DFT results

LiBaIrF6 in P312, no. 149 by DFT (r2SCAN) => mean Bader basin volume (Li) 3.0 Å³, mean Bader basin volume (Ba) 26.2 Å³, mean Bader basin volume (Ir) 14.3 Å³, mean Bader basin volume (F) 15.5 Å³
Fe14GaSi in P4/mmm, no. 123 by DFT (r2SCAN) => mean Bader basin volume (Fe) 11.8 Å³, mean Bader basin volume (Ga) 12.7 Å³, mean Bader basin volume (Si) 13.9 Å³
SrIn12Bi6 in R-3, no. 148 by r²SCAN+rVV10 => mean Bader basin volume (Sr) 20.5 Å³, mean Bader basin volume (In) 27.4 Å³, mean Bader basin volume (Bi) 35.8 Å³
FrK2PtO2 in Pnnm, no. 58 by DFT (r2SCAN) => mean Bader basin volume (Fr) 40.4 Å³, mean Bader basin volume (K) 20.4 Å³, mean Bader basin volume (Pt) 34.0 Å³, mean Bader basin volume (O) 17.6 Å³
La4NiTe3 in Cmmm, no. 65 by r²SCAN+rVV10 => mean Bader basin volume (La) 24.8 Å³, mean Bader basin volume (Ni) 31.6 Å³, mean Bader basin volume (Te) 41.8 Å³
SrLa2AlN in P4/mmm, no. 123 by r²SCAN+rVV10 => mean Bader basin volume (Sr) 19.8 Å³, mean Bader basin volume (La) 26.0 Å³, mean Bader basin volume (Al) 46.1 Å³, mean Bader basin volume (N) 16.4 Å³
K3BiAs6Se12 in P-3, no. 147 by r²SCAN+rVV10 => mean Bader basin volume (K) 21.9 Å³, mean Bader basin volume (Bi) 24.2 Å³, mean Bader basin volume (As) 22.2 Å³, mean Bader basin volume (Se) 33.7 Å³
La6GaSn in P4/mmm by DFT (r2SCAN) => mean Bader basin volume (La) 28.8 Å³, mean Bader basin volume (Ga) 35.7 Å³, mean Bader basin volume (Sn) 41.3 Å³
GeTaS3 in Pnma, no. 62 by r²SCAN+rVV10 => mean Bader basin volume (Ge) 20.7 Å³, mean Bader basin volume (Ta) 12.4 Å³, mean Bader basin volume (S) 26.6 Å³
Tb2Ni12P7 in P-6, no. 174 by DFT (r2SCAN) => mean Bader basin volume (Tb) 14.7 Å³, mean Bader basin volume (Ni) 10.5 Å³, mean Bader basin volume (P) 14.4 Å³
SrRhPdSnSb in P4/nmm by DFT (r2SCAN) => mean Bader basin volume (Sr) 19.0 Å³, mean Bader basin volume (Rh) 24.2 Å³, mean Bader basin volume (Pd) 21.7 Å³, mean Bader basin volume (Sn) 22.6 Å³, mean Bader basin volume (Sb) 25.8 Å³
Sc4IrBi in P21/m, no. 11 by DFT (r2SCAN) => mean Bader basin volume (Sc) 14.3 Å³, mean Bader basin volume (Ir) 34.7 Å³, mean Bader basin volume (Bi) 41.4 Å³
Y2MgBi in P4/mmm, no. 123 by r²SCAN+rVV10 => mean Bader basin volume (Y) 21.2 Å³, mean Bader basin volume (Mg) 25.7 Å³, mean Bader basin volume (Bi) 41.7 Å³
Y3RhSn2 in Pnma by DFT (r2SCAN) => mean Bader basin volume (Y) 17.9 Å³, mean Bader basin volume (Rh) 26.6 Å³, mean Bader basin volume (Sn) 38.2 Å³
La2Pd4Zn3Al in P-4m2, no. 115 by DFT (r2SCAN) => mean Bader basin volume (La) 22.3 Å³, mean Bader basin volume (Pd) 23.4 Å³, mean Bader basin volume (Zn) 15.0 Å³, mean Bader basin volume (Al) 10.6 Å³
barite-type barium chromate by DFT (r2SCAN) => mean Bader basin volume (Ba) 23.5 Å³, mean Bader basin volume (Cr) 7.0 Å³, mean Bader basin volume (O) 15.5 Å³
TiPd6Al in P4/mmm by DFT (r2SCAN) => mean Bader basin volume (Ti) 9.5 Å³, mean Bader basin volume (Pd) 16.6 Å³, mean Bader basin volume (Al) 7.7 Å³
Mg2CrWO6 in P21/c by r²SCAN+U => mean Bader basin volume (Mg) 4.9 Å³, mean Bader basin volume (Cr) 7.7 Å³, mean Bader basin volume (W) 9.5 Å³, mean Bader basin volume (O) 12.3 Å³
TiRh4Zn2Si in P4/mmm, no. 123 by DFT (r2SCAN) => mean Bader basin volume (Ti) 9.0 Å³, mean Bader basin volume (Rh) 16.5 Å³, mean Bader basin volume (Zn) 10.4 Å³, mean Bader basin volume (Si) 10.7 Å³
K3YbAt6 in C2 by r²SCAN+rVV10 => mean Bader basin volume (K) 23.0 Å³, mean Bader basin volume (Yb) 17.3 Å³, mean Bader basin volume (At) 63.1 Å³
AgIrBr6 in C2/m, no. 12 by r²SCAN+rVV10 => mean Bader basin volume (Ag) 19.5 Å³, mean Bader basin volume (Ir) 15.9 Å³, mean Bader basin volume (Br) 31.5 Å³
Sc2Rh4GeSi in Amm2, no. 38 by DFT (r2SCAN) => mean Bader basin volume (Sc) 10.0 Å³, mean Bader basin volume (Rh) 18.9 Å³, mean Bader basin volume (Ge) 14.2 Å³, mean Bader basin volume (Si) 11.8 Å³
Cs2RuTe3O12 in R-3m, no. 166 by DFT (r2SCAN) => mean Bader basin volume (Cs) 33.2 Å³, mean Bader basin volume (Ru) 10.6 Å³, mean Bader basin volume (Te) 8.6 Å³, mean Bader basin volume (O) 13.5 Å³
Y2Ni7 in P63/mmc, no. 194 by DFT (r2SCAN) => mean Bader basin volume (Y) 14.2 Å³, mean Bader basin volume (Ni) 13.7 Å³
Tb2AlGe3 in Pnma by DFT (r2SCAN) => mean Bader basin volume (Tb) 17.8 Å³, mean Bader basin volume (Al) 9.9 Å³, mean Bader basin volume (Ge) 27.1 Å³
Ba3Ga2As4 in C2/c, no. 15 by r²SCAN+rVV10 => mean Bader basin volume (Ba) 29.0 Å³, mean Bader basin volume (Ga) 17.1 Å³, mean Bader basin volume (As) 36.7 Å³
Cu2AlGeTe4 in I-42m, no. 121 by r²SCAN+rVV10 => mean Bader basin volume (Cu) 16.9 Å³, mean Bader basin volume (Al) 8.8 Å³, mean Bader basin volume (Ge) 23.5 Å³, mean Bader basin volume (Te) 39.2 Å³
EuAgBi in P63/mmc, no. 194 by r²SCAN+rVV10 => mean Bader basin volume (Eu) 22.0 Å³, mean Bader basin volume (Ag) 24.8 Å³, mean Bader basin volume (Bi) 36.6 Å³
K5SbO4F2 in Amm2, no. 38 by DFT (r2SCAN) => mean Bader basin volume (K) 20.3 Å³, mean Bader basin volume (Sb) 13.9 Å³, mean Bader basin volume (O) 20.2 Å³, mean Bader basin volume (F) 18.7 Å³
Sr3Ag3Al2 in Pnma, no. 62 by DFT (r2SCAN) => mean Bader basin volume (Sr) 22.1 Å³, mean Bader basin volume (Ag) 36.5 Å³, mean Bader basin volume (Al) 21.7 Å³
Ca2CuO2Cl2 (calcium copper oxychloride) in I4/mmm, no. 139 by r²SCAN+U => mean Bader basin volume (Ca) 12.4 Å³, mean Bader basin volume (Cu) 9.0 Å³, mean Bader basin volume (O) 12.2 Å³, mean Bader basin volume (Cl) 27.3 Å³
WPtAu in P4/nmm, no. 129 by DFT (r2SCAN) => mean Bader basin volume (W) 14.6 Å³, mean Bader basin volume (Pt) 16.8 Å³, mean Bader basin volume (Au) 17.2 Å³